Calculated properties

InGaSb₂ (P3m1, No. 156), -3% biaxial strain in the (0001) plane | PET-OMat-S (machine-learned potential) | min. optical phonon freq. at Γ (imag. as negative) 31.15 cm^-1
GeCSi₁₀ (Cm, No. 8), +3.38% shear strain between [010] and [001] | DFT (PBE) | min. optical phonon freq. at Γ (imag. as negative) 104.7 cm^-1
Zn₃HgS₂Se₂ (Cm, No. 8) | Stillinger-Weber (force field) | min. optical phonon freq. at Γ (imag. as negative) 66.06 cm^-1
YSeH (P6̄m2, No. 187), +2.4% uniaxial strain along [11-20] | DFT (LDA) | min. optical phonon freq. at Γ (imag. as negative) 190.3 cm^-1
Ru₂Pd₂GeSi₃ (Pm, No. 6) | PET-OMat-S (machine-learned potential) | min. optical phonon freq. at Γ (imag. as negative) 97.18 cm^-1
1T-TiSe₂, +2% biaxial strain in the (0001) plane, other dimensions held | DFT (LDA) | min. optical phonon freq. at Γ (imag. as negative) 140.8 cm^-1
GeSiO4 (I-4) | PET-MAD-S 1.6 (machine-learned potential) | min. optical phonon freq. at Γ (imag. as negative) 157.5 cm^-1
Ta₂NbTiSi₄ (Pmm2, No. 25) | PET-OMAD-S (machine-learned potential) | min. optical phonon freq. at Γ (imag. as negative) 59.39 cm^-1
wurtzite ZnSe (P63mc) | DFT (r2SCAN) | min. optical phonon freq. at Γ (imag. as negative) 55.20 cm^-1
ScAlN₂ (P3̄m1, No. 164), +0.75% biaxial strain in the (0001) plane | PET-OMAD-S (machine-learned potential) | min. optical phonon freq. at Γ (imag. as negative) 120.5 cm^-1
CsRbSbTlCl₆ (F4̄3m, No. 216) | PET-MAD-S 1.6 (machine-learned potential) | min. optical phonon freq. at Γ (imag. as negative) -57.97 cm^-1
rock-salt InSb, +1% biaxial strain in the (001) plane | DFT (LDA) | min. optical phonon freq. at Γ (imag. as negative) 96.80 cm^-1
wurtzite SiGe | GFN1-xTB (tight binding) | min. optical phonon freq. at Γ (imag. as negative) 62.54 cm^-1
Ge3Si (R3m), +1.2% biaxial strain in the (11-20) plane | DFT (PBEsol) | min. optical phonon freq. at Γ (imag. as negative) 66.65 cm^-1
MgIr₂O₄ (Fd3̄m, No. 227) | PET-OMAD-S (machine-learned potential) | min. optical phonon freq. at Γ (imag. as negative) 122.2 cm^-1
RuNbN2 (P3m1) | MACE-MPA-0 (machine-learned potential) | min. optical phonon freq. at Γ (imag. as negative) 48.78 cm^-1